Computed values

Q: What does r²SCAN give for CaPtZn (space group #194)?
A: The unscreened Drude plasma frequency ħω_p is 5.70 eV, the smallest principal value of unscreened ħω_p is 4.57 eV, the lowest plasmon energy ħω_pl is 7.10 eV, the plasmonic quality factor −ε_1/ε_2 at 633 nm is 0.25, the solar absorptivity of the opaque material is 41 % and the fraction of daylight transmitted by a 10-nm-thick film is 33 %.

Q: What does r²SCAN give for Y4Mg2C (space group #65)?
A: The real dielectric function ε_1(633 nm) is 0.29 and the imaginary part of the relative permittivity at 633 nm is 15.